DFT results

Formula  Symmetry  Case  Functional  Remark  Result
tetragonal Zr4Ru  #87  (101) surface, 12.1 Å thick layer  DFT (PBEsol)  -  surface energy σ 2.10 J m-2
orthorhombic Pt6Cu5Al  #65  (010) surface, 17.6 Å thick layer  DFT (r2SCAN)  -  electronic DOS in a window of about ±0.2 eV centered on the Fermi energy 0.485 states/eV per atom
orthorhombic MnFe7  #65  -  SevenNet-l3i5 (machine-learned potential)  -  average volume per atom 11.3 A^3/atom
rhombohedral Sc6TeO12  #148  -  TM  doubtful: it includes the strain energy of another functional's geometry  ΔEf -3.18 eV atom⁻¹
MnN  I4/m  (100) surface, 11.1 Å film  DFT (r2SCAN)  doubtful  electronic DOS in a window of about ±0.2 eV centered on the Fermi energy 0.416 states/eV per atom; spin polarization near the Fermi level 11.96 %; largest atomic spin magnetic moment 3.335 Bohr magnetons
InGa3Al2P6  C2  -  DFT (PBEsol)  without LO-TO splitting  maximum zone-center phonon frequency (no LO-TO splitting) 440 1/cm
monoclinic Cd3HgZn4S8  #6  gold replacing zinc (site 1 of 4), 1 in every 8 substituted  DFT (r2SCAN)  -  substitution energy 2.86 eV
cubic MoN  #221  neutral vacancy on the nitrogen sublattice, 24-atom host supercell  hybrid DFT (HSE06)  -  electronic DOS in a window of about ±0.4 eV centered on the Fermi energy 0.330 states/eV per atom
monoclinic RbAgGaF6  #5  (100) surface, 11.5 Å thick layer  DFT (PBEsol)  -  average nearest-neighbor distance ⟨dNN⟩ 2.002 angstrom; vertical distance between the film's topmost and bottommost nuclei 10.90 angstrom; shortest interatomic distance 1.764 angstrom
cubic Sc3SnO  #221  neutral vacancy on the tin sublattice, 35-atom host supercell  DFT (r2SCAN)  -  mean outward NN displacement Δr around the defect 0.030 angstrom; greatest distance moved by any host atom 0.059 angstrom
monoclinic AuBiO2  #11  -  hybrid DFT (HSE06)  -  calculated lowest direct bandgap 2.685 eV
rhombohedral HgGa4Sb4Te  #160  (11-20) surface, 4.4 Å thick layer  optPBE-vdW  -  calculated lowest direct bandgap 1.343 eV
monoclinic Mn2GeBr6  #12  iron replacing manganese, 1 in every 8 substituted  r2SCAN+rVV10  -  unit-cell edge length a 16.79 angstrom; b-axis length 3.876 angstrom; cell length c 7.762 angstrom; ⟨d⟩ from the doped site to its 6 NNs 2.640 angstrom; volume change per atom -0.410 %
triclinic Ga2Al2NP3  #1  neutral vacancy on the gallium sublattice (next to 4 P), 32-atom host supercell  DFT (PBEsol)  -  calculated electronic gap between occupied and empty levels 0.000 eV
tetragonal NbMo2WIr8Al4  #139  -  PET-MAD-S 1.6 (machine-learned potential)  -  average volume per atom 14.3 A^3/atom
trigonal CsTlZn2Sb2  #164  (11-20) surface, 9.0 Å thick layer  DFT-LDA  doubtful: it includes the strain energy of another functional's geometry  surface energy σ 0.43 J m-2
tetragonal Ta4Co5  #139  (100) surface, 12.0 Å thick layer  DFT (PBEsol)  -  surface energy σ 3.36 J m-2
monoclinic SrPt2InSb  #11  (010) surface, 9.0 Å thick layer  HISS+SOC  doubtful: it includes the strain energy of another functional's geometry  surface energy σ 0.84 J m-2
hexagonal ZrNi3Si2  #191  molybdenum replacing zirconium, 1 in every 6 substituted  MGGAC  -  electronic DOS in a window of about ±0.4 eV centered on the Fermi energy 0.505 states/eV per atom; spin polarization near the Fermi level -7.49 %; total magnetic moment per cell 7.896 Bohr magnetons; largest atomic spin magnetic moment 0.376 Bohr magnetons
tetragonal Co2NiAg  #123  iron replacing nickel, 1 in every 8 substituted  DFT (PBEsol)  -  electronic DOS in a window of about ±0.4 eV centered on the Fermi energy 1.267 states/eV per atom; spin polarization near the Fermi level -75.68 %; total magnetic moment per cell 34.02 Bohr magnetons; largest atomic spin magnetic moment 2.720 Bohr magnetons
monoclinic AgZnInSe3  #8  -  SevenNet-0 (machine-learned potential)  -  G_VRH 11.54 GPa; polycrystalline Young's modulus (Hill) 31.91 GPa; Poisson's ratio (Voigt–Reuss–Hill average) 0.382; longitudinal wave speed cL in a polycrystal 3.366 km s⁻¹; shear sound speed (polycrystalline) 1.471 km s⁻¹; Debye temperature derived from elastic moduli 164.4 K
orthorhombic Sr2Ag4SbAs3  #21  phosphorus replacing arsenic (8-fold site), 1 in every 9 substituted  DFT (PBEsol)  -  substitution energy 0.30 eV
wurtzstannite Cu2ZnSiSe4  -  antimony replacing silicon, 1 in every 4 substituted  HLE16  -  total magnetic moment per cell 1 Bohr magnetons; largest atomic spin magnetic moment 0.161 Bohr magnetons
cubic Ag4Ta3NbO12  #229  -  DFT (r2SCAN)  -  average volume per atom 12.4 A^3/atom